r²SCAN predicts that cubic ordered Cu₂In₀.₅Ga₀.₅ (F4̄3m) has an average Bader volume per Cu atom of 12.6 Å^3, an average Bader volume per In atom of 17.0 Å^3 and an average Bader volume per Ga atom of 15.5 Å^3.
r²SCAN+rVV10 predicts that rhombohedral Ba₃SmInS₆ (R3̄c) has an average Bader volume per Ba atom of 26.4 Å^3, an average Bader volume per Sm atom of 18.7 Å^3, an average Bader volume per In atom of 14.6 Å^3 and an average Bader volume per S atom of 30.4 Å^3.
r²SCAN gives tetragonal ScZrSb (I4/mmm) an average Bader volume per Sc atom of 13.2 Å^3, an average Bader volume per Zr atom of 19.7 Å^3 and an average Bader volume per Sb atom of 36.3 Å^3.
r²SCAN gives monoclinic HfCo₃P₂ (C2/m) an average Bader volume per Hf atom of 12.4 Å^3, an average Bader volume per Co atom of 10.6 Å^3 and an average Bader volume per P atom of 14.0 Å^3.
r²SCAN+rVV10 predicts that PdBrCl (P21/c) has an average Bader volume per Pd atom of 17.3 Å^3, an average Bader volume per Br atom of 29.4 Å^3 and an average Bader volume per Cl atom of 26.4 Å^3.
r²SCAN predicts that ScNi2In (P63/mmc) has an average Bader volume per Sc atom of 11.0 Å^3, an average Bader volume per Ni atom of 16.4 Å^3 and an average Bader volume per In atom of 19.6 Å^3.
r²SCAN predicts that hexagonal Zr₃Ir₂PtZn₃ (P6̄2m) has an average Bader volume per Zr atom of 13.6 Å^3, an average Bader volume per Ir atom of 24.3 Å^3, an average Bader volume per Pt atom of 22.7 Å^3 and an average Bader volume per Zn atom of 14.0 Å^3.
r²SCAN gives triclinic Y₆AgGe₂S₁₄ (P1) an average Bader volume per Ag atom of 16.0 Å^3, an average Bader volume per Y atom of 14.6 Å^3, an average Bader volume per Ge atom of 11.7 Å^3 and an average Bader volume per S atom of 25.8 Å^3.
r²SCAN gives hexagonal ZrPdZn (P6₃/mmc) an average Bader volume per Zr atom of 14.6 Å^3, an average Bader volume per Pd atom of 20.7 Å^3 and an average Bader volume per Zn atom of 14.6 Å^3.
r²SCAN predicts that Ca2C (P4/mmm) has an average Bader volume per Ca atom of 25.6 Å^3 and an average Bader volume per C atom of 20.5 Å^3.
r²SCAN predicts that orthorhombic SrNbO₃ (Cmcm) has an average Bader volume per Sr atom of 16.9 Å^3, an average Bader volume per Nb atom of 9.9 Å^3 and an average Bader volume per O atom of 13.8 Å^3.
r²SCAN+U predicts that Ba6Co6O16F (Cm) has an average Bader volume per Ba atom of 22.5 Å^3, an average Bader volume per Co atom of 7.8 Å^3, an average Bader volume per O atom of 12.7 Å^3 and an average Bader volume per F atom of 17.1 Å^3.
r²SCAN predicts that orthorhombic BiCu₅S₄ (Pmmn) has an average Bader volume per Bi atom of 23.7 Å^3, an average Bader volume per Cu atom of 14.4 Å^3 and an average Bader volume per S atom of 22.4 Å^3.
r²SCAN gives Y4AlSbS9 (Aea2) an average Bader volume per Y atom of 14.6 Å^3, an average Bader volume per Al atom of 5.2 Å^3, an average Bader volume per Sb atom of 21.8 Å^3 and an average Bader volume per S atom of 27.3 Å^3.
r²SCAN gives tetragonal Zr₂WPt (P4/mmm) an average Bader volume per Zr atom of 13.7 Å^3, an average Bader volume per W atom of 22.9 Å^3 and an average Bader volume per Pt atom of 24.0 Å^3.
r²SCAN+rVV10 predicts that AgSbSe2 (Cm) has an average Bader volume per Ag atom of 20.6 Å^3, an average Bader volume per Sb atom of 23.2 Å^3 and an average Bader volume per Se atom of 26.9 Å^3.
r²SCAN predicts that tetragonal CeFe₄Al₈ (I4/mmm) has an average Bader volume per Ce atom of 19.6 Å^3, an average Bader volume per Fe atom of 19.0 Å^3 and an average Bader volume per Al atom of 12.2 Å^3.
r²SCAN gives hexagonal SrAu₃Zn₂ (P6/mmm) an average Bader volume per Sr atom of 19.6 Å^3, an average Bader volume per Au atom of 24.5 Å^3 and an average Bader volume per Zn atom of 13.9 Å^3.
r²SCAN gives tetragonal MnZnGa₂ (P4/mmm) an average Bader volume per Mn atom of 12.7 Å^3, an average Bader volume per Zn atom of 14.0 Å^3 and an average Bader volume per Ga atom of 16.1 Å^3.
r²SCAN predicts that orthorhombic Na₂EuF₆ (Amm2) has an average Bader volume per Na atom of 8.1 Å^3, an average Bader volume per Eu atom of 12.8 Å^3 and an average Bader volume per F atom of 13.4 Å^3.
r²SCAN+rVV10 predicts that monoclinic SnH₂I₂ (C2/m) has an average Bader volume per Sn atom of 29.9 Å^3, an average Bader volume per H atom of 10.5 Å^3 and an average Bader volume per I atom of 51.6 Å^3.
r²SCAN gives orthorhombic Zr₃Pt₃Zn₂Al (Amm2) an average Bader volume per Zr atom of 13.7 Å^3, an average Bader volume per Pt atom of 26.5 Å^3, an average Bader volume per Zn atom of 14.5 Å^3 and an average Bader volume per Al atom of 7.7 Å^3.
r²SCAN predicts that monoclinic CsHgF₂ (P2₁/c) has an average Bader volume per Cs atom of 36.4 Å^3, an average Bader volume per Hg atom of 27.3 Å^3 and an average Bader volume per F atom of 17.4 Å^3.
r²SCAN gives orthorhombic BaZn₂Si₂O₇ (Cmcm) an average Bader volume per Ba atom of 26.4 Å^3, an average Bader volume per Zn atom of 10.5 Å^3, an average Bader volume per Si atom of 2.9 Å^3 and an average Bader volume per O atom of 16.4 Å^3.